DFT results

Within one-shot HSE06 on r2SCAN+rVV10 orbitals and geometries, a nonpolar o-phase (Pbcn) HfO2 (111) film with 5 layers of metal ions and vacuum on both sides (indices for (a, b, c) = (4.9, 5.7, 5.2) Å, substitutional NH on O sites, 2 per 48 Å² on each side) (remark: not checked against measurements; it may have no barrier to the lower form; sensitive to the arrangement of H; only metastable; the k-mesh can miss a band edge) is found to have an electron affinity (from the bulk band edge, face with the higher vacuum level) of 1.24 eV and an electron affinity (from the bulk band edge, face with the lower vacuum level) of 0.90 eV.
a freestanding (010)-oriented ZrO2 thin film 6 cation layers thick, cut from the ferroelectric orthorhombic Pca2_1 phase (polar axis [001], HF-covered surfaces (1 HF/27 Å² each)) was studied in HSE06 on r2SCAN+rVV10 geometries (remark: not checked against measurements; sensitive to the arrangement of H; the k-mesh can miss a band edge), where its electron affinity (from the bulk band edge, mean of both faces) equals 3.51 eV.